Calculated properties

(31-40) 180° domain wall in wurtzite ZnS, IDB*-type boundary kinked every 3½ cells, advancing by displacement of its kinks, biaxially strained by -4% in the plane normal to the polar axis by HSE06 on r2SCAN+rVV10 geometries (remark: not checked against measurements; small changes of the gap are unreliable) => calculated band gap (of a single domain, on the supercell's k-mesh) 3.28 eV, calculated band gap (with the walls, on the supercell's k-mesh) 3.36 eV, valence band maximum relative to that of a single domain 0.00 eV, Ec − Ec(single domain) 0.08 eV
rutile-type TiO2 with 2 substitutional Bi on the Ti sublattice and 1 vacancy on the O sublattice per 16-formula-unit cell, lowest-energy configuration found, relaxed to zero stress, space group Cm by DFT (LDA) (remark: not checked against measurements; the rutile cell can't hold a distortion that may lower it) => calculated band gap 1.84 eV
anatase-phase TiO2 in which 2 In and 2 Sb replace Ti atoms in a cell of 8 formula units, minimum-energy configuration among those examined, symmetry P2221, at zero applied stress by DD-PBE0 on r2SCAN+rVV10 geometries (remark: not checked against measurements) => calculated band gap 4.69 eV
tetragonal P42/nmc ZrO2 with C substituting 3.12% of the cations, fully relaxed Zr31CO64 supercell, one special quasi-random structure by r2SCAN+rVV10 (remark: not checked against measurements) => calculated band gap (counting any defect levels) 4.48 eV
polar orthorhombic (Pca21) Hf0.5Zr0.5O2 with Mg on 3.12% of the cation sites and compensating vacancies on 1.56% of the O sites, (111) film at +3% biaxial strain, one quasi-random Zr16Hf15MgO63 cell, uniform polarization reversal with oxygen crossing the cation planes, through Pbcm by HSE06 on r2SCAN+rVV10 geometries => calculated band gap (at the transition state) 5.04 eV
ferroelectric Pca21-phase Hf0.5Zr0.5O2 with uncompensated V_O (1.56% of O sites), (001) thin film, in-plane biaxial strain -2%, one Hf16Zr16O63 quasirandom supercell, homogeneous ferroelectric switching along the polar/spacer layer-exchange path by HSE06 on r2SCAN+rVV10 geometries => calculated band gap (at the transition state) 2.33 eV
zinc blende ZnO with Li on 8.33% of the cation sites and In on 8.33% of the cation sites, stress-free, one quasi-random Zn40Li4In4O48 cell by r2SCAN+rVV10 (remark: the same calculation in HSE06 missed its lab check) => calculated band gap (counting any defect levels) 0.92 eV
non-polar orthorhombic HfO2 (space group Pbcn) doped with 6.25 cat.% Si, fully relaxed Hf30Si2O64 supercell, one special quasi-random structure by DFT (r2SCAN) (remark: not checked against measurements) => calculated band gap (counting any defect levels) 5.00 eV
alpha-quartz silicon dioxide by r2SCAN+rVV10//rev-vdW-DF2 (remark: on a k-mesh that can miss the band edges) => calculated band gap 6.42 eV; vs experiment: band gap = 9.0 eV (quartz, approximate)
wurtzite Al0.75Sc0.25N containing 8.33 at.% boron relative to total cations, (0001) film, -1% epitaxial strain, one Al32Sc12B4N48 SQS supercell by HSE06 on r2SCAN+rVV10 geometries (remark: this method missed its lab check) => calculated band gap (counting any defect levels) 3.47 eV
tetragonal (P42/nmc) Hf0.5Zr0.5O2 with Ge on 18.8% of the cation sites, stress-free, one quasi-random Hf13Zr13Ge6O64 cell by r2SCAN+rVV10 (remark: not checked against measurements; the tetragonal cell is distorted, and is tetragonal only on average) => calculated band gap (counting any defect levels) 4.25 eV
(21-30) 180° domain wall in wurtzite GaN, IDB*-type boundary kinked every 2½ cells, advancing by displacement of its kinks, biaxially strained by -1% in the plane normal to the polar axis by r2SCAN+rVV10 (remark: not checked against measurements; small changes of the gap are unreliable) => calculated band gap (of a single domain, on the supercell's k-mesh) 2.41 eV, calculated band gap (with the walls, on the supercell's k-mesh) 2.47 eV, valence band maximum relative to that of a single domain -0.02 eV, Ec − Ec(single domain) 0.04 eV
wurtzite AlN with Zn on 8.33% of the cation sites and Hf on 8.33% of the cation sites, (0001) film at -2% biaxial strain, one quasi-random Al40Zn4Hf4N48 cell by HSE06 on r2SCAN+rVV10 geometries (remark: this method missed its lab check) => calculated band gap (counting any defect levels) 3.76 eV
tetragonal (P42/nmc) HfO2 with Si on 3.12% of the cation sites and Ti on 3.12% of the cation sites, stress-free, one quasi-random Hf30SiTiO64 cell by DFT-PBEsol (remark: not checked against measurements; the tetragonal cell is distorted, and is tetragonal only on average) => calculated band gap (counting any defect levels) 3.33 eV
polar orthorhombic (Pca21) HfO2 with Ti on 6.25% of the cation sites, (111) film at +2% biaxial strain, one quasi-random Hf30Ti2O64 cell, uniform polarization reversal through the tetragonal structure by HSE06 on r2SCAN+rVV10 geometries (remark: the tetragonal structure is distorted) => calculated band gap (at the transition state) 4.91 eV
Zr-doped wurtzite Al0.75Sc0.25N with Zr on 18.8% of cation sites and charge-compensating vacancies on 6.25% of cation sites, fully relaxed Al24Sc12Zr9N48 supercell, one special quasi-random structure by r2SCAN+rVV10 (remark: the same calculation in HSE06 missed its lab check) => calculated band gap (counting any defect levels) 2.24 eV
Sc-doped polar orthorhombic HfO2 (Pca2₁) with Sc on 6.25% of cation sites and charge-compensating vacancies on 1.56% of O sites, (111) film, +3% epitaxial strain, one Hf30Sc2O63 SQS supercell by DFT (LDA) (remark: not checked against measurements) => calculated band gap (counting any defect levels) 3.61 eV
layered hexagonal (held flat) GaN with Sr on 8.33% of the cation sites and Sn on 8.33% of the cation sites, stress-free, one quasi-random Ga40Sr4Sn4N48 cell by DFT (LDA) (remark: the same calculation in HSE06 missed its lab check) => calculated band gap (counting any defect levels) 0.97 eV
ZrO2:(Gd,Ta) in the polar Pca2₁ phase, on 12.5% and 12.5% of cation sites respectively, fully relaxed Zr24Gd4Ta4O64 supercell, one special quasi-random structure by HSE06 on r2SCAN+rVV10 geometries (remark: not checked against measurements; 4f levels left out) => calculated band gap (counting any defect levels) 5.19 eV
polar o-phase ZrO2:Ce (12.5% of cations) with the Ce atoms clustered on neighbouring sites, no external stress, supercell composition Zr28Ce4O64 by HSE06 on r2SCAN+rVV10 geometries (remark: not checked against measurements) => calculated band gap (counting any defect levels) 3.87 eV
wurtzite AlN with Sc on 33.3% of the cation sites, (0001) film at +3% biaxial strain, one quasi-random Al32Sc16N48 cell by DFT (LDA) (remark: the same calculation in HSE06 missed its lab check) => calculated band gap (counting any defect levels) 2.17 eV
polar orthorhombic (Pca21) HfO2 with La on 3.12% of the cation sites and Ta on 3.12% of the cation sites, stress-free, one quasi-random Hf30LaTaO64 cell by hybrid DFT (HSE06) (remark: not checked against measurements) => calculated band gap (counting any defect levels) 5.38 eV
polar orthorhombic (Pca21) ZrO2 with Co on 6.25% of the cation sites and compensating vacancies on 3.12% of the O sites, stress-free, one quasi-random Zr30Co2O62 cell, uniform polarization reversal through the tetragonal structure by HSE06 on r2SCAN+rVV10 geometries => calculated band gap (at the transition state) 4.44 eV
polar o-phase ZrO2:Ge (12.5% of cations) with the Ge atoms clustered on neighbouring sites, Zr28Ge4O64 cell at zero stress, coherent polarization reversal along the Pbcm pathway, O ions moving across the cation planes by HSE06 on r2SCAN+rVV10 geometries => calculated band gap (at the transition state) 5.03 eV